Computed values

- RaLa₃Ni₂O₈ (space group Amm2): r2SCAN+U effective density of states in the valence band at room temperature 9.8e+19 cm⁻³, E(VB) − E(VB−1) in the spin channel of the valence-band maximum 0.07 eV, energy separation between the spin-up and spin-down valence-band maxima 0.42 eV
- AgCoInF₆ (space group P-31c): r2SCAN+U effective density of states in the valence band at room temperature 1.3e+21 cm⁻³, E(VB) − E(VB−1) in the spin channel of the valence-band maximum 0.00 eV, energy separation between the spin-up and spin-down valence-band maxima 0.02 eV
- RbMgMoCl₆ (space group P312): r2SCAN+U+rVV10 effective density of states in the valence band at room temperature 4.2e+20 cm⁻³, E(VB) − E(VB−1) in the spin channel of the valence-band maximum 0.01 eV, energy separation between the spin-up and spin-down valence-band maxima 1.01 eV
- Y6AmO12 (space group R-3): r²SCAN effective density of states in the valence band at room temperature 6.4e+20 cm⁻³, E(VB) − E(VB−1) in the spin channel of the valence-band maximum 0.00 eV, energy separation between the spin-up and spin-down valence-band maxima 0.21 eV
- Cr4WF12 (space group I4/mmm): r2SCAN+U effective density of states in the valence band at room temperature 1.2e+20 cm⁻³, E(VB) − E(VB−1) in the spin channel of the valence-band maximum 0.46 eV
- Mo₂O₂(PO₄)(P₂O₇) (space group P2₁/c): r2SCAN+U effective density of states in the valence band at room temperature 3.8e+20 cm⁻³, E(VB) − E(VB−1) in the spin channel of the valence-band maximum 0.00 eV, energy separation between the spin-up and spin-down valence-band maxima 1.50 eV
- PbCuPuS₃ (space group P2₁/m): r²SCAN effective density of states in the valence band at room temperature 7.4e+19 cm⁻³, E(VB) − E(VB−1) in the spin channel of the valence-band maximum 0.00 eV, energy separation between the spin-up and spin-down valence-band maxima 0.83 eV
- Li3Mn2USe6 (space group C2/m): r²SCAN effective density of states in the valence band at room temperature 3e+19 cm⁻³, E(VB) − E(VB−1) in the spin channel of the valence-band maximum 0.10 eV, energy separation between the spin-up and spin-down valence-band maxima 1.11 eV
- CdPaBr₆ (space group C2/m): r2SCAN+rVV10 effective density of states in the valence band at room temperature 2.8e+21 cm⁻³, E(VB) − E(VB−1) in the spin channel of the valence-band maximum 2.04 eV, energy separation between the spin-up and spin-down valence-band maxima 2.07 eV
- Mo₂OF₈ (space group C2/m): r2SCAN+U+rVV10 effective density of states in the valence band at room temperature 1e+21 cm⁻³, E(VB) − E(VB−1) in the spin channel of the valence-band maximum 0.11 eV
- SrCuBe₂F₈ (space group C2/m): r²SCAN effective density of states in the valence band at room temperature 1.3e+21 cm⁻³, E(VB) − E(VB−1) in the spin channel of the valence-band maximum 0.73 eV, energy separation between the spin-up and spin-down valence-band maxima 0.74 eV
- Eu₂SBr₂ (space group R-3m): r2SCAN+rVV10 effective density of states in the valence band at room temperature 4.6e+20 cm⁻³, E(VB) − E(VB−1) in the spin channel of the valence-band maximum 0.00 eV